Computed values

transition-state theory on r²SCAN+rVV10 run on bare W(110), reaction Ta(NtBu)(NMe2)3 → Ta(NtBu)(NMe2)2* + NMe2* (Ta(NtBu)(NMe2)3 = (tert-butylimido)tris(dimethylamido)tantalum), 1.13 nm² cell, gas at 10 Pa (remark: this method missed its lab check on sticking probabilities) finished: log10 of the prefactor of the reaction from the adsorbed state in s⁻¹ at 250 °C = 13.3, log10 of the first-order rate constant for reaction of the adsorbed species, in s⁻¹, at 250 °C = 10.8